First-principles data

HSE12s gives Zr2Al3 (110) (#83) (18.7 Å thin film) a workfunction of 3.59 eV.
HSE06 predicts that a (001) surface slab of HfCoAl2 (~13 Å thick, indexed on the ordered crystal's axes) has a theoretical bandgap energy of 0.00 eV.
HSE06 gives Hg5Zn3Te8 (#1) a theoretical largest spacing between adjacent energy levels near the Fermi level of 0.576 eV and a theoretical highest occupied to lowest unoccupied eigenvalue gap of 0.576 eV.
BEEF-vdW gives a neutral Ga vacancy (next to 2 As, 1 P and 1 Sb) in Ga4P2AsSb (Pm) (32-atom cell, from the pure elements) (remark: doubtful) an E_f of 2.05 eV.